Calculated properties

## NaBr (110) (Fm-3m)/InVO4 (011) (Cmcm) interface, lattice match 2
r²SCAN+rVV10 results
work of separation W_sep: 0.600 J m-2
minimum interfacial distance: 2.19 angstrom
dipole potential step across the interface: -1.79 eV

## tetragonal Hf2SnO6 (P4_2/mnm), partner: Ag(001)
a learned potential, on a structure that it relaxed and DFT didn't results
adhesion work with the silver (001) surface predicted by a machine-learned interatomic potential on its own optimized geometry, without DFT optimization: 0.97 J m-2

## HfO2 (10-1) (P2_1/c) deposited on La2SiO5 (100) (P2_1/c), lattice match 2
r²SCAN+rVV10 with HSE06 band edges results
valence-band offset (film minus the substrate): -0.0344 eV
conduction-band offset (film minus the substrate): -0.611 eV

## monolayer TiNBr stacked on monolayer GaS
r²SCAN+rVV10 with HSE06 band edges results
conduction-band offset (top layer minus the bottom layer): -1.83 eV

## hexagonal Hf3Nb2Al3N (P6_3/mcm)
r²SCAN results
G: 90 GPa
E: 226 GPa

## F-43m ZnSe(110) on F-43m GaN(110)
r²SCAN+rVV10 results
work of separation W_sep: 0.762 J m-2
minimum interfacial distance: 1.98 angstrom
dipole potential step across the interface: 0.775 eV

## Ba2PbO4 (001) (I4/mmm) deposited on Ba2SnO4 (001) (I4/mmm)
r²SCAN+rVV10 with HSE06 band edges results
valence-band offset (film minus the substrate): 0.248 eV
conduction-band offset (film minus the substrate): -1.76 eV

## Ba on Cd2SeTe(001)
r²SCAN with HSE06 band edges results
remark: this method failed a lab check: a barrier's change between two contacts on one III–V crystal; this method failed a lab check: a barrier's change between two nitrides or other such compounds on Si or Ge
n-type barrier height: -0.229 eV
p-type barrier height: 1.33 eV